Simulation summary

compound  space group  method  bulk modulus B [GPa]
orthorhombic HfNiSi2 (hafnium nickel silicide)  Pmn2_1  PET-OMat-S (machine-learned potential)  146
trigonal Cu2GaAlO4 (copper gallium aluminum oxide)  P-3m1  DFT-PBEsol  174
monoclinic TiSiN2O  P2_1  MACE-MPA-0 (machine-learned potential)  68
rhombohedral Ga2Al3AsSb4  R3m  DFT-PBEsol  56
monoclinic Fe-Co-Ni compound FeCo2Ni5  Pm  EAM (force field)  171
trigonal W2MoN3 (tungsten molybdenum nitride)  P3m1  PET-OMat-S (machine-learned potential)  285
monoclinic GaAl3PSb3  Pm  PET-OMAD-S (machine-learned potential)  56
monoclinic Al2AsP  P2_1/m  PET-OMAD-S (machine-learned potential)  67